DFT results

4H-SiC, complex of a silicon vacancy and a fluorine interstitial, 4H polytype, charge -1, spin 1, on the hexagonal site of Si, about Cs symmetry, nucleus: C with 4 Si at 1.87 to 1.90 Å, 2.93 Å from the atom with the most spin
functional: DD-PBE0 on HSE06 geometries
isotropic ¹³C hyperfine coupling constant: 6.65 MHz
dipolar part of the ¹³C hyperfine interaction, (A∥ − A_iso)/2: 1.27 MHz
local spin population from Voronoi analysis: 0.023 electrons